{"compound": "t-phase Hf0.5Zr0.5O2 (space group P42/nmc) with 6.25 cation% Ge", "system": "-2% biaxial strain relative to the polar phase's (111) plane, lowest-energy orientation for this phase, one Hf15Zr15Ge2O64 SQS cell", "method": "PBEsol", "remark": "not checked against measurements; the tetragonal cell is distorted, and is tetragonal only on average", "mean electronic dielectric constant": 5.26}
{"compound": "monoclinic (P21/c) ZrO2 with Gd on 3.12% of the cation sites and Ta on 3.12% of the cation sites", "system": "stress-free, one quasi-random Zr30GdTaO64 cell", "method": "r2SCAN+rVV10", "remark": "not checked against measurements", "mean electronic dielectric constant": 4.90}